Compound  Symmetry  System  Method  Remark  Reduction of the lattice thermal conductivity at 300 K [%]  Added thermal resistivity at 300 K [m K/kW]
4H-SiC  #186  Si-site vanadium, 1×10²⁰ cm⁻³ defects of charge +1 on quasi-cubic Si sites of the 4H lattice, mean over crystal directions, ignoring scattering by free carriers  r2SCAN + T-matrix and Boltzmann transport  this method missed its lab check on dopants that give free carriers; the defect's scattering is probably a little low  42  1.7